Simulation summary

r2SCAN+SOC predicts that tetragonal barium tantalum platinum silicide (Ba2TaPt4Si3) (space group P-4m2, No. 115) has a density of states within about 0.2 eV of the Fermi level of 0.545 states/eV per atom. HSE06 predicts that ScNi4Zn (space group F-43m) (+1.5% biaxial strain in the (001) plane, other dimensions held) has a calculated band gap of 0.00 eV. EAM (force field) predicts that orthorhombic Fe3PtPdNi7 intermetallic (space group Pmmm, No. 47) has a volume of 11.7 Å³ per atom. rev-vdW-DF2 gives monoclinic ordered TiS0.5Te1.5 (space group Pm, No. 6) a density of states within about 0.2 eV of the Fermi level of 0.449 states/eV per atom. r2SCAN+rVV10 predicts that monoclinic tin chloride (Sn3Cl8) (space group P21/c, No. 14) has a density of 3.583 g/cm³, a mean distance to the nearest neighbour of 2.499 Å, a lattice constant a of 7.003 Å, a lattice constant b of 6.499 Å, a lattice constant c of 14.02 Å and a β of the conventional cell of 111.6 °. RPA@r2SCAN gives monoclinic RhSn intermetallic (space group C2/m, No. 12) a formation energy of -0.48 eV per atom. PBEsol gives trigonal Pb2H3Br (space group P-3m1, No. 164) a volume of 17.1 Å³ per atom. r²SCAN predicts that monoclinic La8P4Se2S (space group C2/m, No. 12) (-1.6% uniaxial strain along [010]) has a lattice constant a of 12.07 Å, a lattice constant b of 11.88 Å, a lattice constant c of 8.548 Å, a density of 5.452 g/cm³, a mean distance to the nearest neighbour of 2.956 Å and a shortest distance from La to its first shell of neighbours of 2.934 Å. r²SCAN predicts that monoclinic zirconium indium telluride (Zr2InTe4) (space group P2/m, No. 10) has a volume of 34.1 Å³ per atom. r²SCAN predicts that NbV3Co4Si4 (space group Pm) has a volume of 12.1 Å³ per atom. PBEsol+DMFT gives orthorhombic Ti2TaAl3 intermetallic (space group Cmmm, No. 65) (-3.6% uniaxial strain along [100]) a calculated band gap of 0.00 eV. r²SCAN predicts that Ta8Co2AlGa (space group P422) (-2% biaxial strain in the (001) plane) has a lattice constant a of 6.114 Å, a lattice constant c of 5.071 Å, a density of 14.56 g/cm³, a mean distance to the nearest neighbour of 2.541 Å, a shortest distance from Ga to its first shell of neighbours of 2.535 Å and a longest distance from Ga to its first shell of neighbours of 2.715 Å. r²SCAN gives monoclinic copper tin antimonide (CuSn2Sb3) (space group Cm, No. 8) (-0.5% biaxial strain in the (001) plane) a longest distance from Cu to its first shell of neighbours of 2.566 Å and a strain normal to the (001) plane of 0.311 %. rMS-RPBEl gives NpPd2Si2 (space group I4/mmm) (remark: not the ground state) a magnetic moment of 0.75 μB per atom. rMGGAC predicts that rhombohedral Al3BAs4 (space group R3m, No. 160) has a hole mass (harmonic mean over directions) of 0.286 m_e. r²SCAN predicts that rhombohedral rubidium potassium cadmium phosphide (Rb2K2CdP2) (space group R-3m, No. 166) has a lowest optical phonon at the zone centre (negative if imaginary) of 44.29 cm⁻¹.